Computed values

r2SCAN run on CaRhZnGa2 [I-4m2] finished: 3d-projected local density of states at the Fermi level per eV per calcium atom = 0.40, 4d-projected local density of states at the Fermi level per eV per rhodium atom = 0.73, 3d-projected local density of states at the Fermi level per eV per zinc atom = 0.019, 4s-projected local density of states at the Fermi level per eV per gallium atom = 0.051, 4p-projected local density of states at the Fermi level per eV per gallium atom = 0.50
r2SCAN run on S4 Sn1 Ti2 [C2/m] finished: average QTAIM charge of Ti = 1.76 e, average QTAIM charge of Sn = 0.95 e, average QTAIM charge of S = -1.12 e
r2SCAN run on Ag1 Cu3 Pd3 [P63/m] finished: average Bader volume of Pd = 15.6 Å³, average Bader volume of Cu = 11.6 Å³, average Bader volume of Ag = 15.5 Å³
r2SCAN+rVV10 run on In1 Sb2 Te1 [C2/m] finished: average Bader volume of In = 23.0 Å³, average Bader volume of Sb = 30.2 Å³, average Bader volume of Te = 35.1 Å³
r2SCAN run on Ag5 In1 Mg6 [Immm] finished: stiffness coefficient c11 = 123 GPa, stiffness coefficient c12 = 60.8 GPa, stiffness coefficient c13 = 15.9 GPa, stiffness coefficient c22 = 75.3 GPa, stiffness coefficient c23 = 61.4 GPa, stiffness coefficient c33 = 121 GPa
r2SCAN+rVV10 run on C8H12CaN2O8 [P21/c] finished: C 2p electron count per atom (filled states) = 2.3, mean energy of the filled carbon 2p states measured from the valence band edge = -5.55 eV, O 2p electron count per atom (filled states) = 4.8, mean energy of the filled oxygen 2p states measured from the valence band edge = -3.11 eV, N 2p electron count per atom (filled states) = 3.1, mean energy of the filled nitrogen 2p states measured from the valence band edge = -4.68 eV
r2SCAN run on Ga4 Ni4 Sr3 [I-43m] finished: intensity reflection coefficient at 450 nm = 46 %, intensity reflection coefficient at 550 nm = 53 %, intensity reflection coefficient at 633 nm = 50 %, intensity reflection coefficient at 650 nm = 49 %
r2SCAN+rVV10 shifted to the HSE06 gap run on Cs2NpSnTe4 [P2/m] finished: RI at 589 nm (close to the ab-plane normal) = 2.90, real part of the refractive index at 589 nm with the electric field 3° off the a axis = 3.42, refractive index nb at 589 nm = 3.54